Computed values

3C-SiC (F-43m), P substituting for Si, 1 in 16 by MS2 (remark: doubtful: it includes the strain energy of another functional's geometry) → substitutional energy 1.64 eV
Mo3Al2C (P4132), Si substituting for C, 1 in 4 by PBE (remark: doubtful: it includes the strain energy of another functional's geometry) → substitutional energy 1.17 eV
In₂Te₂S (Cm, monoclinic), substitutional Si on the In site (next to 1 S and 3 Te), 1 in 12 by LDA (remark: doubtful: it includes the strain energy of another functional's geometry) → substitutional energy 1.25 eV
LiSi2N3 (Cmc21), Sb substituting for Si, 1 in 12 by LDA (remark: doubtful: it includes the strain energy of another functional's geometry) → substitutional energy 6.89 eV
HfFe₂ (Fd-3m, cubic), substitutional Zr on the Hf site, 1 in 8 by PBEsol → substitutional energy 0.15 eV
Ga₅PAs₄ (Cm, monoclinic), substitutional Sb on the As site (site 3 of 4), 1 in 12 by SevenNet-0 (machine-learned potential) → substitutional energy 0.57 eV
Cd₂ZnS₃ (P3m1, trigonal), substitutional Mn on the Zn site, 1 in 4 by PET-OMat-S+D3(BJ) (machine-learned potential) → substitutional energy 0.25 eV
WMoSe₄ (P-3m1, trigonal), substitutional Sb on the W site, 1 in 6 by LDA (remark: doubtful: it includes the strain energy of another functional's geometry) → substitutional energy 4.43 eV
HfZrSe₃Te (P3m1, trigonal), substitutional S on the Te site, 1 in 4 by r²SCAN+D3(BJ) → substitutional energy -1.35 eV
4H-SnS₂, substitutional P on the S site (site 1 of 2), 1 in 16 by SevenNet-0+D3(BJ) (machine-learned potential) → substitutional energy 1.29 eV
Ga₂NP (P3m1, trigonal), substitutional S on the N site (site 1 of 2), 1 in 8 by LDA (remark: doubtful: it includes the strain energy of another functional's geometry) → substitutional energy -0.38 eV
WSSe (P-6m2), Nb substituting for W (next to 6 S), 1 in 8 by rev-vdW-DF2 → substitutional energy -0.94 eV
Ga₅AlN₄As₂ (P3m1, trigonal), substitutional Se on the N site (site 2 of 4), 1 in 12 by MACE-MPA-0+D3(BJ) (machine-learned potential) → substitutional energy 0.45 eV
fluorite-type CoSi2 (Fm-3m), Ni substituting for Co, 1 in 8 by WC (remark: doubtful: it includes the strain energy of another functional's geometry) → substitutional energy 0.05 eV
MgGePb₂N₄ (I-4, tetragonal), substitutional Li on the Ge site, 1 in 4 by PBEsol → substitutional energy 1.02 eV
TaNbW₂S₈ (Pmm2, orthorhombic), substitutional Bi on the W site (site 2 of 2), 1 in 4 by rev-vdW-DF2 (remark: doubtful: it includes the strain energy of another functional's geometry) → substitutional energy 4.93 eV
NaHF₂ (I4/mcm, tetragonal), substitutional Mg on the Na site, 1 in 8 by PET-MAD-S 1.6 (machine-learned potential) → substitutional energy 1.18 eV
K2ZrO3 (Pnma), Ca substituting for K, 1 in 8 by SCAN (remark: doubtful: it includes the strain energy of another functional's geometry) → substitutional energy -0.04 eV
beta-Si₃N₄, substitutional B on the Si site, 1 in 12 by PBE (remark: doubtful: it includes the strain energy of another functional's geometry) → substitutional energy 2.16 eV
Ca2SnPCl3 (P4/mmm), Si substituting for P, 1 in 4 by PBEsol → substitutional energy 1.59 eV
SrZn₂P₂ (P-3m1, trigonal), substitutional Au on the Zn site, 1 in 12 by PBEsol → substitutional energy 0.77 eV
In₆PAs₅ (P3m1, trigonal), substitutional Sb on the As site (site 2 of 5), 1 in 20 by optB88-vdW (remark: doubtful: it includes the strain energy of another functional's geometry) → substitutional energy 0.40 eV
diamond cubic Si (Fd-3m, cubic), substitutional B dopant, 1 in 54 by PET-OMat-S (machine-learned potential) → substitutional energy 0.50 eV
Cu3N (Pm-3m), C substituting for N, 1 in 8 by PBEsol (remark: doubtful) → substitutional energy 1.25 eV
GaAl2 (P-3m1), Zn substituting for Ga, 1 in 9 by PET-MAD-S 1.6 (machine-learned potential) → substitutional energy -0.13 eV
Co₃NiSi₄ (R3, rhombohedral), substitutional Au on the Ni site, 1 in 4 by PBEsol → substitutional energy 2.85 eV
SnSi₃Ge₄ (P-43m, cubic), substitutional Al on the Sn site, 1 in 4 by PBEsol (remark: doubtful) → substitutional energy 0.01 eV
WCuAl4 (Cmme), Li substituting for Cu, 1 in 6 by SevenNet-l3i5 (machine-learned potential) → substitutional energy 0.50 eV
Hf₃ZrN₄ (P4/mmm, tetragonal), substitutional Mo on the Zr site, 1 in 4 by r²SCAN → substitutional energy 3.08 eV
B1 CdO, substitutional F on the O site, 1 in 16 by PBEsol → substitutional energy -1.20 eV
In₄TeSe₂S (P3m1, trigonal), substitutional Al on the In site (site 1 of 4), 1 in 16 by LDA (remark: doubtful: it includes the strain energy of another functional's geometry) → substitutional energy -0.38 eV
Al2NP (R-3m), Ge substituting for P, 1 in 7 by MACE-MPA-0 (machine-learned potential) → substitutional energy 0.87 eV